Computed values

1. Ca2MgPd2 (Immm): hybrid DFT (HSE06) theoretical band gap 0.0 eV
2. Au2MgSiSe2Te2 (C2), with the lattice vectors of Au2CdSiSe2Te2: hybrid DFT (HSE06) theoretical band gap 1.6 eV
3. LaZn3 (Pmmn): HSE12s theoretical band gap 0.0 eV
4. CdBe7S5Se3 (P3m1), under biaxial strain of +1% in the (0001) plane: hybrid DFT (HSE06) theoretical band gap 3.0 eV
5. LaNiBi (P6_3/mmc): hybrid DFT (HSE06) theoretical band gap 0.0 eV
6. TaPd (P4/nmm), under biaxial strain of -1.5% in the (001) plane: hybrid DFT (HSE06) theoretical band gap 0.0 eV
7. H2Hg2O3 (P-3m1): DFT (r2SCAN) theoretical band gap 0.0 eV
8. TaSe2H (R3m), with the lattice vectors of TaS2H: SOGGA11-X theoretical band gap 3.5 eV